Compound; Space group; System; Functional; Remark; Surface energy [J/m²]
cubic O2Zn; -; (2 1 1)-oriented surface; DFT-r2SCAN; may be polar; 1.2
AgCd2InSe4; I-42m; (1 0 2)-oriented surface; r2SCAN+rVV10; -; 0.5
CrN12Ta11; R32; (11-20)-oriented surface; DFT-PBEsol; -; 2.6
B4CaFe4; P4_2/n; (2 1 0)-oriented surface; DFT-r2SCAN; -; 2.1
Ti3Pb; P63/mmc; (0001) surface; DFT-r2SCAN; -; 1.4
Ba2O7Sb2; Imma; (2 1 1)-oriented surface; r2SCAN+rVV10; -; 1.3
LiPbPd6; Fm-3m; (1 1 0)-oriented surface; DFT-r2SCAN; -; 1.4
Ga2Hf3Ta; Fmm2; (1 1 0)-oriented surface; DFT-r2SCAN; -; 2.2
MoO32Y15; Cm; (1 3 0)-oriented surface; DFT-r2SCAN; perhaps lowered by a distortion; 1.0
CsPrSe3Zn; Cmcm; (0 1 0)-oriented surface; r2SCAN+rVV10; -; 0.3
AuSb; P6_3/mmc; (0001)-oriented surface; r2SCAN+rVV10; -; 0.5
Au2Bi3Na3; Cmcm; (0 1 0)-oriented surface; DFT-r2SCAN; -; 0.3
NiAs-type AlAs; -; (10-11)-oriented surface; r2SCAN+rVV10; -; 0.7
PZr3; P4_2/n; (1 3 0)-oriented surface; DFT-PBEsol; -; 2.0
Ga2O4V; Imma; (0 0 1)-oriented surface; r2SCAN+U+rVV10; -; 1.3
CuInSiTe4; I-4; (0 0 1)-oriented surface; r2SCAN+rVV10; may be polar; 0.6
Fe3In2; R-3m; (10-11)-oriented surface; DFT-r2SCAN; -; 1.2
InNb5; C2/m; (0 0 1)-oriented surface; DFT-r2SCAN; -; 2.0
Ge2Y3; P4/mbm; (1 1 1)-oriented surface; DFT-r2SCAN; -; 1.2
ε-Al8Fe5; -; (1 1 0)-oriented surface; DFT-r2SCAN; -; 1.5
Br2Cl4K2Te; P2_1/c; (1 0 -1)-oriented surface; r2SCAN+rVV10; -; 0.2
Cu3Mo2O9; Pnma; (0 0 1)-oriented surface; DFT-r2SCAN; -; 0.4
AgInTe4Zn2; I-4; (1 0 3)-oriented surface; DFT-r2SCAN; -; 0.4
Ag5BaLa4; P4/mmm; (1 0 5)-oriented surface; DFT-r2SCAN; -; 0.8
Fe7Ti3O15; Cc; (103) surface; DFT-r2SCAN; may be polar; 1.1
AgInSeTe; Cc; (0 1 0)-oriented surface; r2SCAN+rVV10; -; 0.4
MgAu2Ga; P63/mmc; (10-13) surface; r2SCAN+rVV10; -; 1.2
Cd3S2Te; Cmc2_1; (1 0 0)-oriented surface; DFT-r2SCAN; -; 0.3
Ag3Al8Cu4Te16Tl; I-4; (1 1 2)-oriented surface; DFT-r2SCAN; -; 0.3
Pt3Sb; I4/mmm; (110) surface; DFT-r2SCAN; perhaps lowered by a distortion; 1.2
Co3Fe13; Pm-3m; (1 1 1)-oriented surface; DFT-r2SCAN; -; 2.8
CuGe3Y3; C2/m; (2 0 -1)-oriented surface; DFT-r2SCAN; -; 0.9